Calculated properties

Crystal  Symmetry  System  Functional  Remark  Result
wurtzite germanium carbide  -  (10-10)-oriented surface, 16.9 Å layer with hydrogen surface passivation  HSE06@PBE  -  calculated smallest direct gap 3.350 eV
orthorhombic InGaS2  Pmn21, #31  (100)-oriented surface, 3.8 Å thin film  HSE06@PBE  -  electron affinity 4.21 eV
NiCu2Al3  -  slab cut parallel to the (10-10) plane, thickness ≈ 7 Å, indexed as {211} in the underlying cubic cell  r2SCAN  -  density of states within about 0.2 eV of the Fermi level 0.384 states/eV per atom
hexagonal tungsten monophosphide (WP)  P-6m2, #187  (11-20)-oriented surface, 8.0 Å thin film  PBEsol  -  mean distance to the nearest neighbour 2.413 Å; distance between the film's outermost nuclei 6.791 Å; shortest distance between two atoms 2.375 Å
CdCuSe2  R3m  (11-20) surface, 8.0 Å film  PBEsol  -  mean distance to the nearest neighbour 2.387 Å; distance between the film's outermost nuclei 7.107 Å; shortest distance between two atoms 2.293 Å
tetragonal PbSiGe2  P-4m2, #115  Ga_Pb center, with 12.5% gallium  PBE  -  lattice constant a 4.174 Å; lattice constant c 6.077 Å; mean distance from the doped site to its 4 nearest neighbours 2.501 Å; change in volume per atom -2.105 %
orthorhombic HfTiSi4  Amm2, #38  Ta_Hf center, 1-in-9 replacement  r2SCAN  -  substitution energy 0.86 eV
monoclinic Al6P3SbAs2  Pm, #6  -  TPSS  doubtful: it includes the strain energy of another functional's geometry  energy of mixing from Al2PAs and Al2PSb in the Pm structure 12.99 meV/atom